formula	space group	functional	result
hexagonal perovskite Ba3MgRu2O9	-	r²SCAN	highest lattice vibrational frequency 766 1/cm; first moment of the normalized phonon density of states 315 1/cm; Debye temperature Θ_D based on the mean phonon frequency ⟨ω⟩ 604 K; largest frequency gap in the phonon band structure 30 1/cm; energy of zero-point lattice vibrations 58.6 meV per atom; c_v at 298 K 0.384 J/g·K
Ca5Sb2Te2	#64	r2SCAN+rVV10	highest lattice vibrational frequency 245 1/cm; maximum longitudinal phonon frequency at the Gamma point 241 1/cm; first moment of the normalized phonon density of states 129 1/cm; Debye temperature Θ_D based on the mean phonon frequency ⟨ω⟩ 247 K; largest frequency gap in the phonon band structure 0 1/cm; energy of zero-point lattice vibrations 23.9 meV per atom
SnGeOF2	#12	r2SCAN+rVV10	highest lattice vibrational frequency 720 1/cm; maximum longitudinal phonon frequency at the Gamma point 697 1/cm; first moment of the normalized phonon density of states 236 1/cm; Debye temperature Θ_D based on the mean phonon frequency ⟨ω⟩ 452 K; largest frequency gap in the phonon band structure 12 1/cm; energy of zero-point lattice vibrations 43.8 meV per atom
MgFeTeO6	#149	r2SCAN+U	highest lattice vibrational frequency 748 1/cm; maximum longitudinal phonon frequency at the Gamma point 746 1/cm; first moment of the normalized phonon density of states 398 1/cm; Debye temperature Θ_D based on the mean phonon frequency ⟨ω⟩ 763 K; largest frequency gap in the phonon band structure 22 1/cm; energy of zero-point lattice vibrations 74.0 meV per atom